Computed values

1. Ga2BP3 (Imm2): rMS-RPBEl reciprocal of the direction-averaged inverse hole effective mass 0.255 m0
2. CaO2 (C2/c), -4.5% biaxial strain in the (001) plane: PBEsol minimum optical phonon frequency ω_min at the Γ point (imaginary modes negative) 172.5 cm-1, average lattice thermal conductivity at 300 K 15.84 W/(m·K), average lattice thermal conductivity of the isotopically pure crystal at 300 K 16.04 W/(m·K)
3. ZrCu₂Na₂Te₄ (C2/m, #12): PBEsol ΔHf -0.63 eV per atom
4. MoZr₄ (C2/m, #12), using the Ta₄Mo cell parameters: PBEsol λ 1.275, electron mean free path at 300 K 1.936 nm
5. AlTi₂C MAX phase: HISS density of states within about 0.2 eV of the Fermi energy 0.231 states/eV per atom
6. MoS2 (R-3m): r²SCAN+rVV10 density of states within about 0.2 eV of the Fermi energy 0.414 states/eV per atom, avg. Fermi velocity vF 3.933 10⁵ m/s
7. GaSc₂YN (P4/mmm, #123): SevenNet-l3i5 (machine-learned potential) incompressibility 99 GPa
8. Mo₄CoNb (Cmm2, #35), +0.8% isotropic strain within the (001) plane: PBEsol (remark: without LO-TO splitting) highest optical phonon frequency at Γ 272 cm-1